Computed values

[r2SCAN+U] Co2MnSiO6 (#2): density = 4.61 g/cm³, energy above competing phases = 56 meV/atom
[DFT (r2SCAN)] TiNbVSn (P4/nmm): volume = 17.3 Å³ per atom
[r2SCAN+rVV10] LiSbSe2 (C2/c): volume = 23.5 Å³ per atom
[DFT (r2SCAN)] AlIrO3 (#7) (remark: the magnetic order is undecided): net magnetic moment = 0.01 μB per atom
[DFT (r2SCAN)] Li4Fe3CoAs4 (0 0 1) (#111), different surface termination: surface energy = 1.16 J/m²
[hybrid DFT (HSE06)] Y4InN5 (#166): computed least direct gap = 2.16 eV
[DFT (r2SCAN)] Ti2SiN4 (#14): volume = 11.3 Å³ per atom
[r2SCAN+U] CuCl2 (I41/a): density = 3.40 g/cm³, energy above competing phases = 28 meV/atom [expt.: CuCl2 (phase not stated): density 3.4 g/cm³ (monoclinic)]